Calculated properties

At the HSE06 level, a two-dimensional structure of BiSbSeTe₂ shows a computed lowest direct bandgap of 1.389 eV.